Simulation summary

| crystal | symmetry | case | method | E_vac − EF [eV] |
|---|---|---|---|---|
| hexagonal Zr5Sn3O | P6_3/mcm | (0001)-oriented surface | r2SCAN | 3.3 |
| cubic Mg2AgAl | Fm-3m | (211)-oriented surface | r2SCAN | 4.0 |
| orthorhombic ScC | Pnma | (112)-oriented surface | PBEsol | 3.5 |
| rhombohedral Ti2Ta2In | R-3m | (10-14)-oriented surface | r2SCAN | 3.4 |
| cubic CrIr3 | Pm-3m | (111)-oriented surface | r2SCAN | 5.2 |
| orthorhombic ThAuAl2 | Cmcm | (131)-oriented surface | r2SCAN | 3.8 |
| orthorhombic BaPd2Ga | Pmmn | (001)-oriented surface | r2SCAN+rVV10 | 2.0 |
| Sc4ZrN5 | I4/mmm | (001) surface | r2SCAN | 2.6 |
| NiPdTe | Pnma | (111) surface, no spin | PBEsol | 4.7 |
| Cu3Au-type ZrIr3 | - | (111)-oriented surface | r2SCAN | 4.7 |
| orthorhombic Ta2Ni5 | Ibam | (120)-oriented surface, NM calculation | r2SCAN | 4.7 |
| Ta2NiSi2 | C2/m | (20-1) surface, no spin | r2SCAN | 4.5 |
| monoclinic Mn2Al2As | C2/m | (11-1)-oriented surface | r2SCAN | 4.4 |
| Ti3S | Cmcm | (041) surface | r2SCAN | 3.8 |
| tetragonal NdPt2AlSi | P4/nmm | (112)-oriented surface | r2SCAN | 3.9 |
| tetragonal SrRu2B2 | I4/mmm | (001)-oriented surface | r2SCAN | 1.8 |
| orthorhombic GdRhTe | Pnma | (101)-oriented surface | r2SCAN+rVV10 | 4.1 |
| rhombohedral Pd2Se3 | R-3m | (0001)-oriented surface | r2SCAN+rVV10 | 5.5 |
| rhombohedral ScHfN2 | R-3m | (10-14)-oriented surface | r2SCAN | 1.9 |
| monoclinic ordered Hf0.5Zr2.5C2 | C2/m | (100)-oriented surface | r2SCAN | 3.1 |
| rhombohedral Ca2Pd3Cu | R-3m | (02-21)-oriented surface | r2SCAN+rVV10 | 3.5 |
| trigonal NiCu8 | P-3m1 | (01-12)-oriented surface | r2SCAN | 4.8 |
| tetragonal ThPdGa5 | P4/mmm | (102)-oriented surface | r2SCAN | 4.0 |
| MoMn8Ni9Al18 | C2/m | (10-1) surface | r2SCAN | 4.6 |